formula; space group; method; modulus of elasticity in shear [GPa]; Young's modulus [GPa]; negative ratio of transverse to axial strain; density ρ [g/cm³]; bulk modulus [GPa]; universal anisotropy index A^U
MgTa5C6; C2/m, monoclinic; r2SCAN meta-GGA; 223; 536; 0.20; 12.5; 300; 0.08